DFT results

With DFT (PBEsol), we obtain for tetragonal SrZrSe2 [#123] a density of 5.92 g/cm³ and a states at Fermi level of 0.63 per eV per atom.
Calculations on CaCdS2 [P4/mmm] with HSE06 hybrid DFT yield an energy of formation of -1.46 eV/atom.
With r2SCAN meta-GGA, we obtain for Ca2Tl5Bi [I4/mmm] a width of the hyperbolic range of photon energy of 0.00 eV, a chroma C* of 6, a lightness L* of 90, a redness a* of -1, a yellowness b* of 6 and a least plasma energy over polarisations of 4.90 eV.
With r2SCAN, of the electrons alone, we obtain for cubic WSI [#216] a refractive index of 2.857 and a birefringence of 0.000.
Calculations on rhombohedral LiAgBr2 [#166] with r2SCAN meta-GGA yield an energy of formation of -1.08 eV/atom.
With r2SCAN with independent particles and G0W0's gap, we obtain for orthorhombic Ba3LuSb2O9 [#71] (gap: G0W0, wavelength: 297, thickness: 500) a spread of the onset of absorption between polarisations of 0.55 eV, an absorption coefficient at 297 nm of 17.90 per μm, an electronic permittivity by independent particles of 4.20 and a Abbe number of 21.1.
With r2SCANh, we obtain for Cs4Cu2PdS6 [C2/m] a volume of 32.1 Å³/atom.
Calculations on chalcopyrite cadmium silicon diarsenide with r2SCAN+rVV10 (remark: without LO-TO splitting) yield a top optical phonon of 390 cm-1.